polar o-HfO2 with 12.5% of the cations replaced by Te, stress-free, one quasi-random Hf28Te4O64 cell, uniform polarization reversal with oxygen crossing the cation planes, through Pbcm by r2SCAN+rVV10 (remark: not checked against measurements) → ferroelectric switching barrier 182.5 meV per formula unit, reaction energy of polarization switching, E_final − E_initial, without dopant rearrangement -1.1 meV per formula unit, spontaneous polarization P_s (half the switched charge along c) 76.0 μC cm⁻²
an O vacancy with added NH near the interface of amorphous Al2O3 on amorphous InGaZnO4, 2.4 Å into the amorphous InGaZnO4 from interface 1 by r2SCAN meta-GGA (remark: one site in one model; a nearby site is lower; a lower state of another sort isn't counted; a lower structure may be missing; not checked against measurements) → energy gain upon attaching a gas-phase NH radical (E_F − E_VBM = 0 in amorphous InGaZnO4) 1.76 eV, E_bind relative to a free NH radical (E_F = E_V + E_g/2 in amorphous InGaZnO4, positive if exothermic) 3.14 eV, energy gained on binding a free NH radical with the Fermi level at the bottom of the amorphous InGaZnO4 conduction band 4.65 eV
beta-gallium oxide [C2/m, monoclinic], Al-O pair (Al_Ga–O_i), charge -1, spin 1/2, on the Ga site with 6 O at a mean 2.00 Å, about C1 symmetry, nucleus: Ga with 5 O at 1.86 to 1.99 Å, 1.99 Å from the atom with the most spin by PBEsol on HSE06 geometries (remark: this charge is never the stable one) → ⁶⁹Ga quadrupole coupling constant -15.7 MHz, integrated spin magnetization in the atom's Voronoi volume -0.007 electrons
a-In–Ga–Zn–O with cation ratio In:Ga:Zn = 1:2:1, In atom (neighbours O at 2.08, 2.13, 2.15, 2.16 and 2.27 Å; nearest metal In at 3.21 Å), defect-free, quenched sample 1 by r2SCAN meta-GGA (remark: not checked against measurements; a learned potential made the glass) → initial-state In 1s core-level binding energy shift relative to the In average in the defect-free film 0.15 eV